Calculated properties

Q: What does r2SCAN+rVV10 + harmonic transition-state theory on rescaled rev-vdW-DF2 geometries and vibrations give for inward migration of atomic boron at the (110) surface of niobium (B areal density 1.6 nm⁻², from the energetically preferred site in the top 2.15 Å to that 2.15–4.3 Å below the surface) (remark: not checked against measurements)?
A: The log₁₀(k/s⁻¹) at 200 °C is -2.1, the log₁₀(k/s⁻¹) at 300 °C is 0.6 and the log₁₀(k/s⁻¹) at 400 °C is 2.4.

Task: estimate the r2SCAN+rVV10 result for the band of the Si-N stretch of NH2 bonded to Si (3 modes per cell) at the reacting site before the step N-H* + Si(nPr)(OMe)3 → N-Si(nPr)(OMe)2* + MeOH on β-Si<sub>3</sub>N<sub>4</sub>(0001) with surface densities of 6.0 nm⁻² for NH<sub>2</sub> and 6.0 nm⁻² for NH (cell area 1.5 nm²) (remark: not checked against measurements).
Answer: infrared intensity I<sub>⊥</sub> (per cell, field perpendicular to the surface plane) 71 km/mol

Q: What does r2SCAN-D4/SMD//B3LYP-D4 give for solution-phase oxidation of the Ge-Ge linkage of GeH(GeH<sub>3</sub>)<sub>2</sub>-GeH<sub>3</sub> (a molecular cluster representing germanium) by H<sub>2</sub>O<sub>2</sub> together with HF in water (3 additional explicit water molecules, 1 M preassociated etchant, single-step oxidation) (remark: this method missed its lab check)?
A: The ΔG of the reactant complex vs. separated reactants (25 °C) is 22.4 kJ/mol, the Gibbs free energy of activation from the separated reactants, 2 × Ge–O formed, Ge–Ge and O–O broken, H transferred, T = 25 °C is 96.7 kJ/mol and the ΔG<sub>PC</sub> relative to isolated reactants (T = 25 °C) is -324.7 kJ/mol.

Task: estimate the r2SCAN on HSE06 geometries result for the F<sub>O</sub>-Vac<sub>O</sub> associate in ZrSiO<sub>4</sub> (I4<sub>1</sub>/amd) (charge 0, spin 1/2, about Cs symmetry, nucleus: Si with 2 O at 1.68 Å, with the most spin) (remark: this charge is never the stable one).
Answer: ∫(ρ↑ − ρ↓) dV over the atom's Voronoi cell 0.342 electrons

Task: estimate the HSE06 ΔSCF on r2SCAN+rVV10 geometries result for a surface Hf atom (bonded to 6 O; 0.8 Å below the adsorbate-free surface's top heavy atom) beside intact adsorbed CO on bare m-HfO<sub>2</sub>(001) surface (adsorbed at an areal density of 0.95/nm²) (remark: its lab check passed, but had no case like this; the surface is metastable, as it has a lower form; a bond of the surface opens; less sure for a transition metal in a compound).
Answer: XPS chemical shift of Hf 4f7/2 from the substrate component 0.19 eV

Q: What does all-electron r2SCAN ΔSCF on r2SCAN+rVV10 geometries give for a Cl atom (bonded to Si; one of 4 alike) of gaseous silicon tetrachloride (SiCl4) (isolated gas-phase molecule)?
A: The Cl 2p3/2 binding energy shift relative to Cl bonded to H in gas-phase HCl is -0.64 eV.

Task: estimate the r2SCAN-D4/SMD//B3LYP-D4 with no outer waters result for the aqueous complexation of [Y(C<sub>2</sub>O<sub>4</sub>)(H<sub>2</sub>O)<sub>7</sub>]⁺ by C<sub>2</sub>O<sub>4</sub>²⁻ yielding [Y(C<sub>2</sub>O<sub>4</sub>)<sub>2</sub>(H<sub>2</sub>O)<sub>4</sub>]⁻ + 3 H<sub>2</sub>O (ligand, in any protonation state: oxalate) (remark: the same calculation in ωB97M-V/SMD missed its lab check; the method's mean absolute error on like measurements is 10.1 log units).
Answer: binding constant expressed as log10 K at 25 °C 15.0

Task: estimate the RPBE//r2SCAN+rVV10 result for the reaction HF(g) → HF(surface, split or whole) on reconstructed fluorinated wurtzite ZnO(10-10) surface bearing F, after adsorption of 6.0 HF molecules per nm² (1.34 nm² surface cell) (remark: not checked against measurements; a rebuilt layer, which a real surface needn't reach).
Answer: mean reaction energy between zero coverage and this coverage -0.33 eV and incremental reaction energy, averaged from 4.5 per nm² up to this coverage -0.76 eV

Q: What does LC-ωPBE-D3(BJ)/SMD//B3LYP-D4 with no outer waters give for the aqueous conversion of [Ce(C2H4NO2)2(OH)(H2O)3] (dodecahedral, doublet, ligand bound by 2 amine N and 2 carboxyl O) to [Ce(C2H4NO2)2(OH)(H2O)2] (pentagonal bipyramidal, doublet, ligand bound by 2 amine N and 2 carboxyl O) (balanced by liquid water; ligand, in any protonation state: glycinate) (remark: not checked against measurements)?
A: The change in standard Gibbs free energy at 25 °C is -10.6 kJ/mol.

Task: estimate the PW6B95-D3(BJ) on a saddle from the learned potential OrbMol-v2 result for gas-phase ligand exchange between Mo(CH<sub>2</sub>CHCH<sub>2</sub>)<sub>4</sub> and AlH<sub>3</sub> to form MoH(CH<sub>2</sub>CHCH<sub>2</sub>)<sub>3</sub> and AlH<sub>2</sub>(CH<sub>2</sub>CHCH<sub>2</sub>) (remark: not checked against measurements; DFT didn't confirm this saddle).
Answer: relative electronic energy of the singlet TS for step 2 of 2 (separated reactants taken as zero) -48.7 kJ/mol

Task: estimate the B3LYP-D4/C-PCM with 12 explicit outer waters result for [Au(C<sub>2</sub>H<sub>3</sub>O<sub>2</sub>)<sub>2</sub>]- (solvent: water) (linear, singlet, ligand bound by 2 carboxyl O; ligand, in any protonation state: acetate).
Answer: average Au–O bond distance for coordinated carboxy groups 2.044 angstrom, number of hydrogen bonds donated to outer-sphere water molecules 0.00 and no. of H-bonds accepted from outer H₂O 6

Q: What does r2SCAN with a full core hole give for an O atom (neighbours Ga at 1.86 Å (which has 4 O), Ga at 1.88 Å (5 O), Ga at 1.95 Å (5 O)) in amorphous Ga2O3 (defect-free, quenched sample 6, 1 eV broadening, energy scale calibrated to ZnO's measured peak) (remark: such values missed their lab check; a learned potential made the glass)?
A: The oxygen K-edge XAS onset (0.25 Mb cross-section threshold) is 532.96 eV, the center of mass of the O K-edge XAS spectrum between 528 and 548 eV is 538.77 eV, the energy of the 1st of 3 peaks in the oxygen K-edge X-ray absorption spectrum is 534.8 eV, the absorption peak position E<sub>peak</sub> at the O K edge (peak 2 of 3) is 537.2 eV and the O K-edge absorption peak energy (3rd of 3 peaks) is 542.4 eV.

Q: What does transition-state theory with Eckart tunneling on r2SCAN-D4//ωB97X-D3(BJ) give for VOCl<sub>3</sub> + Si<sub>2</sub>Cl<sub>6</sub> → VO(SiCl<sub>3</sub>)Cl<sub>2</sub> + SiCl<sub>4</sub> (silylation, gas phase) (remark: not checked against measurements)?
A: The log₁₀[k<sub>∞</sub>(100 °C)/(cm³ molec⁻¹ s⁻¹)] is -48.4, the log₁₀[k<sub>∞</sub>(200 °C)/(cm³ molec⁻¹ s⁻¹)] is -41.5, the log₁₀[k<sub>∞</sub>(300 °C)/(cm³ molec⁻¹ s⁻¹)] is -36.9 and the log₁₀[k<sub>∞</sub>(400 °C)/(cm³ molec⁻¹ s⁻¹)] is -33.7.

Q: What does r²SCAN give for Os<sub>i</sub> migration in HfC (Fm-3m)?
A: The Bader atomic charge of osmium in the transition-state configuration is 0.11 e, the Os magnetic moment at the saddle point is 0 μ_B, the defect relaxation volume in the saddle-point configuration is 25.8 Å3, the minimum Os-C distance at the transition state is 1.93 angstrom and the minimum Os-Hf distance at the transition state is 2.21 angstrom.

Task: estimate the r2SCAN with HSE06 band edges result for Bi<sub>Sc</sub> in bixbyite Sc<sub>2</sub>O<sub>3</sub> (Wyckoff 8a site with 6 O neighbours, mean distance 2.12 Å, under the most favourable growth conditions, Δμ_Bi = -1.56 eV and Δμ_Sc = -8.01 eV relative to the elemental phases) (remark: not checked against measurements).
Answer: formation energy at the VBM for charge state +2 -2.76 eV, formation energy at the VBM for charge state +1 -0.79 eV, formation energy at the VBM for charge state 0 1.04 eV, formation energy at the VBM for charge state -1 5.95 eV, formation energy at the VBM for charge state -2 10.81 eV and formation energy (E<sub>F</sub> = E<sub>g</sub>/2) 1.04 eV

Task: estimate the RPBE on r2SCAN+rVV10 geometries result for a shorted capacitor of polar (Pca21) Hf0.5Zr0.5O2 (001) between W(110) electrodes (8 cation planes thick, ordered alloy, bcc W strained to fit the film, abrupt single-domain model, polarization counted from cubic fluorite, with 1 O added for each outermost cation at its top interface, polarized away from the top interface) (remark: not checked against measurements).
Answer: out-of-plane electric field E<sub>film</sub> (negative if opposed to the polarization P) 0.3 MV/cm

Q: What does r2SCAN+rVV10 give for the band of the rock of CH2 bonded to two C (the lower in wavenumber of 2 such; 2 modes per cell) at the reacting site after the step Ru(EtCp)2 → C14H17Ru* + H* (Ru(EtCp)2 dissociates at a C-H bond of an ethyl's CH3) on bare Ir(111) surface (cell area 1.0 nm²) (remark: such values missed their lab check in r2SCAN+rVV10; the product may have lower forms)?
A: The minimum harmonic wavenumber among the band's modes is 332 cm-1 and the max. harmonic freq. in the band is 346 cm-1.

Q: What does harmonic transition-state theory on rev-vdW-DF2 give for HF* + * → F* + H* on Rh(100), with * a surface site (remark: this method missed its lab check on barriers)?
A: The lg(k<sub>fwd</sub>/s⁻¹) at 200 °C is 8.9, the lg(k<sub>fwd</sub>/s⁻¹) at 300 °C is 9.3, the lg(k<sub>fwd</sub>/s⁻¹) at 400 °C is 9.6, the log10(k<sub>rev</sub>/s⁻¹) at 300 °C, per site at unit coverages is 6.6 and the log10 of the reactive sticking probability at 300 °C is -2.3.

Task: estimate the HSE06 result for the oxygen-vacancy–fluorine complex near the interface of m-HfO<sub>2</sub>(001) grown on a-SiO<sub>2</sub> (6.2 Å into the a-SiO<sub>2</sub> from interface 1) (remark: one site in one model; includes a wider rearrangement of the stack; not checked against measurements).
Answer: binding energy (positive if bound) relative to a free F atom (Fermi level at the VBM of monoclinic HfO2) 0.47 eV and binding energy (positive if bound) relative to a free F atom (Fermi level at mid-gap of monoclinic HfO2) 3.31 eV

Q: What does rev-vdW-DF2//r2SCAN+rVV10 give for the reaction F* + H* → HF(g) (recombinative desorption) at two bonded surface atoms (Ge-F and Sn-H) on otherwise H-covered Ge(110) (1.36 nm² cell) (remark: not checked against measurements)?
A: The overall reaction energy, products separated is 0.96 eV, the reaction energy to the adsorbed products, before desorption is 0.68 eV and the ΔE<sub>des</sub> of the gaseous product is 0.28 eV.

Task: estimate the RPBE ΔSCF on r2SCAN+rVV10 geometries result for a C atom (bonded to 3 H and Pt, and to Ru of the surface) of intact adsorbed Pt(MeCp)Me3 on Ru(0001) slab with an ordered (2×2) overlayer of O adatoms in threefold hcp positions (¼ monolayer) (adsorbed at an areal density of 0.99/nm²) (remark: not checked against measurements; partly dissociated, with a bond stretched by over 18%).
Answer: C 1s binding energy plus the adsorbate-free surface's work function, minus the 1s binding energy of C bonded to 3 H and Pt in gas-phase Pt(MeCp)Me3 -0.93 eV

Q: What does HSE06 give for Ga on Hf's site next to interstitial H in HfZrO4 (Pc) (polar orthorhombic phase, Hf and Zr in alternate (001) planes, charge -1, spin 1/2, about C1 symmetry, nucleus: Zr with 7 O at 2.03 to 2.28 Å, 3.28 Å from the atom with the most spin) (remark: this charge is never the stable one)?
A: The ⁹¹Zr nuclear quadrupole coupling constant (NQCC) is -23.3 MHz, the quadrupole asymmetry parameter is 0.82, the ∫(ρ↑ − ρ↓) dV over the atom's Voronoi cell is 0.004 electrons, the s-orbital spin population in the atom's PAW sphere is 0.001 electrons and the d-orbital spin population in the atom's PAW sphere is 0.002 electrons.

Q: What does PBEsol on rescaled r2SCAN geometries give for a suspended (112)-oriented film, 1.13 nm in thickness, of NbAs (I4<sub>1</sub>md) (asymmetric slab of 10 atomic layers, ordered H adlayer (3.2 atoms/nm²) on the Nb-terminated top surface) (remark: this method missed its lab check on elements' work functions)?
A: The (Φ<sub>top</sub> + Φ<sub>bottom</sub>)/2 is 4.26 eV.

Q: What does RPBE//rev-vdW-DF2 give for the reaction 2 Mo(N(CH3)2)4(g) + 8/3 (CH3)3CNH2(g) → Mo2N(s) + 8/3 CH3C(CH2)CH3(g) + 8 HN(CH3)2(g) + 5/6 N2(g) (remark: this method missed its lab check, putting depositions too far uphill)?
A: The reaction energy from total electronic energies is -1.69 eV, the Gibbs reaction energy at 200 °C, all gases at 1 bar each is -7.16 eV, the Gibbs reaction energy at 300 °C, all gases at 1 bar each is -8.23 eV and the Gibbs reaction energy at 400 °C, all gases at 1 bar each is -9.29 eV.

Q: What does RPBE//r2SCAN+rVV10 give for the reaction HF(g) → HF(surface, split or whole) on initially bare anatase TiO2(001), after adsorbing 10.9 HF per nm² (1.28 nm² cell) (remark: not checked against measurements; a rebuilt layer, which a real surface needn't reach; the starting surface has a lower form)?
A: The mean reaction energy between zero coverage and this coverage is -0.95 eV and the incremental reaction energy, averaged from 7.0 per nm² up to this coverage is -0.76 eV.

Q: What does r²SCAN give for an O atom (bonded to 3 Zn; 3.93 Å from the defect) at interstitial H (charge -1; as a hydroxyl; nearest metals Zn at 2.3 Å, Zn at 2.4 Å, Zn at 2.4 Å, Zn at 2.7 Å and Ga at 2.9 Å) in amorphous Ga-Zn-O with Ga:Zn = 1:2 (remark: such values missed their lab check; a learned potential made the glass; it may ionize in a larger cell; metals trap two of the electrons, and in HSE06 such forms are almost never as stable as charge +1; includes a lasting rearrangement of the glass)?
A: The oxygen-17 quadrupolar coupling C_Q is 1.97 MHz and the η (EFG) is 0.61.

Task: estimate the ωB97M-V//ωB97X-D3(BJ) result for the gas-phase dissociation NiF(iPr-amd)⁺ → NiF + iPr-amd⁺ (rearranged) (iPr-amd: N,N'-diisopropylacetamidinato) (remark: not checked against measurements; a ground state's spin is unsure).
Answer: D(0 K) 1.75 eV

Q: What does r2SCAN ΔSCF on r2SCAN+rVV10 geometries give for a Cl atom (bonded to Nb; Cl-Nb 2.44 Å) of intact adsorbed NbCl5 on clean α-Al<sub>2</sub>O<sub>3</sub>(0001) (adsorbed at an areal density of 0.73/nm²) (remark: not checked against measurements; at best metastable, as a reacted form is lower)?
A: The Cl 2p3/2 initial-state CLS relative to the Cl bonded to Nb in the free NbCl<sub>5</sub> molecule, mean of 5 such atoms is -1.97 eV.

Q: What does HSE06 give for Os<sub>In</sub> in c-In<sub>2</sub>O<sub>3</sub> (charge +2, spin 3/2, on the In site with 6 O at a mean 2.18 Å, about S6 symmetry, nucleus: Os with 6 O at 1.97 to 1.98 Å, part of the defect and with the most spin)?
A: The ∫(ρ↑ − ρ↓) dV over the atom's Voronoi cell is 2.131 electrons, the s-orbital spin population in the atom's PAW sphere is 0.127 electrons, the local p-channel spin population (PAW-sphere projection) is 0.017 electrons, the d-orbital spin population in the atom's PAW sphere is 2.142 electrons and the f component of the site's PAW-sphere spin magnetisation is -0.020 electrons.

Q: What does transition-state theory on HSE06//r2SCAN+rVV10 with r2SCAN+rVV10's prefactor give for a single Cl adatom on bare InP(110) (remark: the same calculation in r2SCAN+rVV10 missed its lab check on barriers)?
A: The site-to-site jump frequency per path along the easiest direction at 25 °C is 19000 s⁻¹, the site-to-site jump frequency per path along the easiest direction at 100 °C is 750000 s⁻¹, the site-to-site jump frequency per path along the easiest direction at 250 °C is 5.1e+07 s⁻¹ and the site-to-site jump frequency per path along the easiest direction at 400 °C is 5.2e+08 s⁻¹.

Q: What does PW6B95-D3(BJ)//ωB97X-D3(BJ) give for the gas-phase ligand transfer V(N(CH<sub>3</sub>)<sub>2</sub>)4 + Si<sub>2</sub>H<sub>6</sub> -> VH(N(CH<sub>3</sub>)<sub>2</sub>)3 + CH<sub>3</sub>N(CH<sub>3</sub>)SiH<sub>2</sub>SiH<sub>3</sub> (remark: not checked against measurements; the saddle lies below the separated products)?
A: The activation enthalpy at 298 K relative to the separated reactants on the doublet surface is 36.7 kJ/mol.

Task: estimate the transition-state theory on HSE06-D3(BJ)//r2SCAN+rVV10 with a CCSD(T) cluster correction result for the reaction O-Sn(tBu)(NMe2)2* + H2O → O-Sn(tBu)(NMe2)(OH)* + HNMe2 (co-reactant's ligand exchange; following O-H* + Sn(tBu)(NMe2)3 → O-Sn(tBu)(NMe2)2* + HNMe2; the grafted Sn is bonded to one O of the surface) on α-cristobalite SiO2(101) with 4.9 single silanols per nm² (1.63 nm² cell) (remark: r2SCAN+rVV10 missed its lab check on barriers; the products lie above the transition state).
Answer: lg(r/s⁻¹) per vacant site for reaction from the gas phase at 100 °C and 1 Torr 4.9, lg(r/s⁻¹) per vacant site for reaction from the gas phase at 200 °C and 1 Torr 4.2, lg(r/s⁻¹) per vacant site for reaction from the gas phase at 300 °C and 1 Torr 3.7, lg(r/s⁻¹) per vacant site for reaction from the gas phase at 400 °C and 1 Torr 3.4, log10(k/s⁻¹) from the adsorbed state at 100 °C 6.8 and log10(k/s⁻¹) from the adsorbed state at 200 °C 7.9